DFT results

At the hybrid DFT (HSE06) level, NiSc2RuTe2 (I-42d) shows a computed lowest direct bandgap of 1.04 eV and a computed band gap in the presence of spin-orbit coupling of 0.67 eV.
According to hybrid DFT (HSE06), Cs$_{2}$NaBiO$_{3}$ (P2$_{1}$3) has a computed lowest direct bandgap of 3.89 eV, a computed band gap in the presence of spin-orbit coupling of 3.79 eV, a mass density of 4.64 g/cm3 and an E$_{compound}$ − E$_{competing}$ phases of 37 meV atom⁻¹.
According to DFT (r2SCAN), inverse spinel magnesium orthotitanate (Imma) has a computed lowest direct bandgap of 3.16 eV.
At the r2SCAN+rVV10 level, Ge$_{3}$I$_{4}$Br$_{2}$ (Fdd2) shows a computed lowest direct bandgap of 1.72 eV.
According to hybrid DFT (HSE06), Ag$_{2}$CdGeO$_{4}$ (I-42m) has a computed lowest direct bandgap of 1.30 eV.
At the hybrid DFT (HSE06) level, MgHg$_{2}$Se$_{3}$ (Imm2) shows a computed lowest direct bandgap of 0.97 eV and a computed band gap in the presence of spin-orbit coupling of 0.87 eV.
At the hybrid DFT (HSE06) level, TbCuSeS (P2$_{1}$/c) (remark: 4f levels left out) shows a computed lowest direct bandgap of 1.75 eV and a computed band gap in the presence of spin-orbit coupling of 1.70 eV.
According to hybrid DFT (HSE06), LaB$_{5}$C$_{3}$NH$_{3}$ (Cm) has a computed lowest direct bandgap of 1.86 eV, a computed band gap in the presence of spin-orbit coupling of 1.18 eV, a mass density of 3.42 g/cm3 and an E$_{compound}$ − E$_{competing}$ phases of 104 meV atom⁻¹.
According to r2SCAN+rVV10, ZrTi$_{4}$MoO$_{13}$ (C2/m) has a computed lowest direct bandgap of 2.41 eV.
According to DFT-PBEsol, Cs3TlLa4Ta4WO21 (Pm) has a computed lowest direct bandgap of 2.73 eV.
According to hybrid DFT (HSE06), CuZn$_{2}$Al$_{3}$O$_{8}$ (R-3m) has a computed lowest direct bandgap of 2.77 eV.
According to hybrid DFT (HSE06), Mg$_{2}$CdTe$_{3}$ (Pnnm) has a computed lowest direct bandgap of 2.66 eV and a computed band gap in the presence of spin-orbit coupling of 2.38 eV.
According to hybrid DFT (HSE06), Li2BaS2 (I4/mmm) has a computed lowest direct bandgap of 2.95 eV and a computed band gap in the presence of spin-orbit coupling of 2.94 eV.
According to hybrid DFT (HSE06), Sr$_{2}$ZrTiO$_{6}$ (P2$_{1}$/c) has a computed lowest direct bandgap of 4.26 eV and a computed band gap in the presence of spin-orbit coupling of 4.24 eV.
According to hybrid DFT (HSE06), Gd$_{4}$O$_{3}$(O$_{2}$)$_{3}$ (Cm) has a computed lowest direct bandgap of 4.80 eV.
At the hybrid DFT (HSE06) level, Cu$_{2}$GeO$_{3}$ (P6$_{3}$/mmc) shows a computed lowest direct bandgap of 2.98 eV, a computed band gap in the presence of spin-orbit coupling of 2.88 eV, a mass density of 2.92 g/cm3 and an E$_{compound}$ − E$_{competing}$ phases of 69 meV atom⁻¹.
According to hybrid DFT (HSE06), Tl2C2O4 (Pbam) has a computed lowest direct bandgap of 3.74 eV.
According to hybrid DFT (HSE06), CaAl2SiC3 (P63mc) has a computed lowest direct bandgap of 2.47 eV.
At the hybrid DFT (HSE06) level, pyrochlore Y$_{2}$Mn$_{2}$O$_{7}$ shows a computed lowest direct bandgap of 2.71 eV and a computed band gap in the presence of spin-orbit coupling of 2.70 eV.
At the hybrid DFT (HSE06) level, ordered Hf$_{0.5}$Zr$_{0.5}$O$_{2}$ (P-1) shows a computed lowest direct bandgap of 5.47 eV.
At the hybrid DFT (HSE06) level, LiScO2 (P63/mmc) shows a computed lowest direct bandgap of 5.34 eV, a mass density of 2.81 g/cm3 and an E$_{compound}$ − E$_{competing}$ phases of 157 meV atom⁻¹.
At the r2SCAN+U level, Ge$_{7}$V$_{3}$O$_{20}$ (Cmmm) shows a computed lowest direct bandgap of 1.79 eV and a computed band gap in the presence of spin-orbit coupling of 1.74 eV.
At the hybrid DFT (HSE06) level, Cs$_{2}$TaVN$_{4}$ (I-4) shows a computed lowest direct bandgap of 2.10 eV and a computed band gap in the presence of spin-orbit coupling of 2.06 eV.
According to hybrid DFT (HSE06), ordered HgTe$_{0.25}$S$_{0.75}$ (Pmn2$_{1}$) has a computed lowest direct bandgap of 0.28 eV and a computed band gap in the presence of spin-orbit coupling of 0.20 eV.
According to hybrid DFT (HSE06), Ba$_{2}$CaTe$_{3}$ (P-3m1) has a computed lowest direct bandgap of 2.83 eV and a computed band gap in the presence of spin-orbit coupling of 1.90 eV.
At the HSEsol level, PbAl$_{2}$Se$_{2}$S$_{2}$ (Cccm) shows a computed lowest direct bandgap of 2.96 eV, a mass density of 4.78 g/cm3 and an E$_{compound}$ − E$_{competing}$ phases of 22 meV atom⁻¹.
According to hybrid DFT (HSE06), Ge$_{2}$SiSe$_{4}$Br$_{4}$ (P222$_{1}$) has a computed lowest direct bandgap of 2.78 eV.
According to hybrid DFT (HSE06), K15In7Ir8O30 (C2/m) has a computed lowest direct bandgap of 2.87 eV and a computed band gap in the presence of spin-orbit coupling of 2.63 eV.
At the hybrid DFT (HSE06) level, SiB$_{2}$O$_{5}$ (C2) shows a computed lowest direct bandgap of 7.82 eV, a mass density of 1.84 g/cm3 and an E$_{compound}$ − E$_{competing}$ phases of 17 meV atom⁻¹.
At the hybrid DFT (HSE06) level, Ca$_{3}$ZnO$_{4}$ (P2/m) shows a computed lowest direct bandgap of 4.36 eV.
At the r2SCAN+rVV10 level, Rh$_{4}$Ge$_{3}$Sb$_{6}$Se$_{3}$ (R-3) shows a computed lowest direct bandgap of 0.31 eV.
At the hybrid DFT (HSE06) level, Cu$_{4}$Mg$_{4}$NiO$_{9}$ (Imm2) shows a computed lowest direct bandgap of 3.43 eV, a mass density of 5.28 g/cm3 and an E$_{compound}$ − E$_{competing}$ phases of 32 meV atom⁻¹.